r2SCAN-D4//ωB97X-D3(BJ) (ωB97X-V for some structures) run on gas-phase reaction Ru(cymene) + Si(NH2)4 → RuH(NHSi(NH2)3)(cymene), second reactant: a molecular model of an amino group; surface modeled: silicon nitride; cymene: p-cymene (remark: not checked against measurements; another of the model's groups binds in the highest saddle, which may lie too low) finished: enthalpy of activation at 298 K (singlet pathway, from separated reactants) = -114.6 kJ mol⁻¹
LAK + Boltzmann transport with a constant relaxation time run on Pt3Tl2 in No. 194, r²SCAN geometry (remark: the same calculation in r2SCAN missed its lab check on Hall coefficients for a constant mean free path; the mean Hall coefficient's sign depends on the scattering that is assumed) finished: ordinary RH (B ∥ a, B → 0, 295 K) = -3.84 ×10⁻¹⁰ m³/C, ordinary Hall coefficient R0 in the low-field limit (T = 295 K, H ∥ c, negative for electrons) = 58.4 ×10⁻¹⁰ m³/C, low-field ordinary Hall constant at 295 K, averaged over field directions (positive if hole-like) = 16.9 ×10⁻¹⁰ m³/C
ωB97X-D3(BJ) run on gaseous Mo(allyl)(CO)2, name: (allyl)dicarbonylmolybdenum (remark: a ground state's spin is unsure) finished: shortest distance from the central molybdenum atom to a ligand carbon atom = 1.895 Å, maximum centre-to-ligand Mo–C distance = 2.255 Å, carbon–molybdenum–carbon angle = 90 °, smallest C-Mo-allyl angle = 97 degrees, largest C-Mo-allyl angle = 116 degrees
rev-vdW-DF2 run on the reaction Al(N(CH3)2)(CH3)* → Al(N(CH3)2)* + CH3* on Al-terminated Al3Ta(110) finished: Al-C bond length in the transition state (breaking bond) = 3.84 Å, rigid-slab imaginary frequency at the first-order saddle point, given as a positive number = 34 1/cm, zero-point vibrational energy correction to the forward reaction barrier = -0.04 eV
r2SCAN meta-GGA run on monoclinic Ga2O3, substitutional N on the O site (N_O), O site (3 × Ga, 1.84–1.94 Å), q = +1 finished: O Bader charge averaged over 4 atoms located 3.1 Å from the center of the defect = -1.29 e, Bader charge on a single Ga atom at 3.1 Å from the defect centre = 1.98 e, O Bader charge averaged over 2 atoms located 4.5 Å from the center of the defect = -1.29 e
PBE0-D3(BJ)//ωB97X-D3(BJ) run on IrO2 + Br channel of gas-phase IrO2Br dissociation (remark: not checked against measurements) finished: bond strength (BDE, 0 K) = 3.05 eV
r2SCAN+rVV10 run on lone Sr atom on a substrate-free pristine 1T-SnS2 single layer, at its landing site finished: Bader charge of Sr = 1.55 e, Hirshfeld-partitioned spin magnetization on Sr = 0.00 Bohr magnetons, net spin magnetization = 0 Bohr magnetons, closest Sr–S distance = 2.80 Å, closest Sr–Sn distance = 3.22 Å
LAK + Landauer transport run on Σ9 (221) symmetric tilt grain boundary about the [1-10] axis in CsCl-type RuAl with Si in place of Ru, solute concentration per unit boundary area: 1.25 nm⁻² (remark: the same calculation in r2SCAN missed its lab check on pure metals' clean boundaries; may not be converged) finished: segregation-induced change in GB specific resistance = 0.285 fΩ m², specific resistance (resistance × area) = 1.19 fΩ m², average probability of electron reflection = 62.0 %, conductance per area from the Landauer formula = 0.5228 ×10¹⁵ S/m²
HSE06 on r2SCAN geometries run on ZnO (P63mc) with Al on 6.25% of the Zn sites (2.6×10²¹ cm⁻³), periodic array of neutral dopants, at the undoped r2SCAN lattice, no spin-orbit coupling (remark: this method missed its lab check) finished: m_opt,∥c (undoped host, RBA, matched electron concentration) = 0.538 m0, optical effective mass perpendicular to the c axis (undoped host, rigid bands, same electron concentration) = 0.557 m0
r2SCAN meta-GGA run on 4H-SiC, H in an interstitial position complexed with substitutional N on the C site (H_i–N_C), 4H polytype, charge 0, Cs symmetry, atom: the defect's H, with 3 Si as neighbours finished: maximum eigenvalue of the atom's 3×3 on-site Hessian block (all other atoms frozen) = 11.0 eV/Å², middle eigenvalue of the on-site force-constant matrix with all other atoms held fixed = 8.19 eV/Å², minimum principal value of the onsite force-constant tensor Φii (all other atoms clamped) = 6.27 eV/Å², H − D isotopic difference in harmonic zero-point vibrational energy (ZPVE) = 81 meV
HSE06+rVV10 on r2SCAN+rVV10 geometries run on single Hf atom on freestanding 1T-PtSe2 monolayer with two Se vacancies at nearest sites on opposite faces (remark: not checked against measurements; a lower state that displaces an atom of the sheet isn't counted) finished: ΔE‡ for passage through the sheet from the most stable site = 1.14 eV
DLPNO-CCSD(T)/CBS//B3LYP-D4 plus ωB97M-V/SMD solvation run on attack of aqueous HF on GeH(SiH3)F–H (molecular model of SiGe) with Ge–H bond rupture, 3 extra explicit H2O, [etchant] = 1 M, associative pathway (remark: this method missed its lab check) finished: free energy of the pre-reaction complex with respect to the isolated reactants at 25 °C = 28.3 kJ mol⁻¹, Gibbs free energy of the intermediate (adduct) relative to the separated reactants at 25 °C = 59.8 kJ mol⁻¹, TS2 free energy referenced to the infinitely separated reactants (Ge–H bond rupture and 2-fold H transfer, 25 °C) = 146.5 kJ mol⁻¹, Gibbs free energy of the product complex relative to the separated reactants at 25 °C = 4.7 kJ mol⁻¹
r2SCAN meta-GGA run on GaN in No. 186, Cu_i at the (0001) ESF, in the q = +1 charge state (remark: not checked against measurements) finished: energy of segregation from the guest's lower-energy side of the polar fault to its preferred site within or next to the fault (negative when bound) = -0.078 eV
transition-state theory on rev-vdW-DF2//r2SCAN+rVV10 run on amorphous Ta2O5 with 4.7 OH/nm², reaction [C6H6N]* + MoCl5 → Cl* + [C6H6N]MoCl4 at a full inhibitor layer of aniline (bound by aniline + OH* → C6H6N* + H2O; 3.9 per nm²), less one molecule per cell,, A = 1.27 nm², P = 10 Pa (remark: not checked against measurements; an unconfirmed saddle; in the adsorbed product the ligand only bridges to the surface; one patch of a glass that a learned potential made; the adsorbed precursor is ionized, so this holds only at about one per cell; the separated products may be too high; the slab has a lower form; with estimated vibrations) finished: lg(r_net / s⁻¹) per site, competing pathways excluded, T = 250 °C = -0.2, lg(r_net / s⁻¹) per site, competing pathways excluded, T = 400 °C = -0.4, lg(r_net / s⁻¹) per site, competing pathways excluded, T = 550 °C = -0.4
RPBE on rescaled r2SCAN geometries run on NiAl in No. 221, F bound to the Ni vacancy (remark: not checked against measurements) finished: log₁₀ cv for 50% F trapping at 100 °C (cv in vacancies per host atom) = -27.0, log₁₀ cv for 50% F trapping at 400 °C (cv in vacancies per host atom) = -15.3, log₁₀ cv for 50% F trapping at 800 °C (cv in vacancies per host atom) = -9.9
r2SCAN with HSE06 band edges + a polaron self-interaction correction run on rutile GeO2, substitutional In on the Ge site (In_Ge), dopant-favourable growth limit, (Δμ_In, Δμ_Ge) = (-3.03, -3.25) eV with respect to the elements (remark: not checked against measurements) finished: energy of formation for net charge 0 with the electron chemical potential at the VBM = 2.96 eV